Simulation summary

Mo(N(CH3)2)4 adsorbed on Mo(111)
functional: detailed balance with unit sticking on rev-vdW-DF2
remark: this method missed its lab check on binding energies
log10(k_des/s⁻¹) at 200 °C: -16.0
log10(k_des/s⁻¹) at 300 °C: -9.5
log10(k_des/s⁻¹) at 400 °C: -5.0

SiF3I on the Ni/Si-terminated NiSi(010) surface (b < a < c setting)
functional: detailed balance with unit sticking on optB88-vdW//rev-vdW-DF2
remark: the same calculation in rev-vdW-DF2 missed its lab check on binding energies
log10(k_des/s⁻¹) at 200 °C: 11.7
log10(k_des/s⁻¹) at 300 °C: 12.4
log10(k_des/s⁻¹) at 400 °C: 12.8

HCOOH(ads) on Ru(0001)
functional: detailed balance with unit sticking on r2SCAN+rVV10//rev-vdW-DF2
remark: the same calculation in rev-vdW-DF2 missed its lab check on binding energies
log10(k_des/s⁻¹) at 200 °C: 6.1
log10(k_des/s⁻¹) at 300 °C: 7.8
log10(k_des/s⁻¹) at 400 °C: 9.0

SiCl3I(ads) on the mixed Si–Ti termination of C54-TiSi2(131) (unit cell edges a < b < c)
functional: detailed balance with unit sticking on rev-vdW-DF2
remark: this method missed its lab check on binding energies; an adsorbate has partly split; some starts fell apart, so it may be short-lived
log10(k_des/s⁻¹) at 200 °C: -7.6
log10(k_des/s⁻¹) at 300 °C: -3.5
log10(k_des/s⁻¹) at 400 °C: -0.7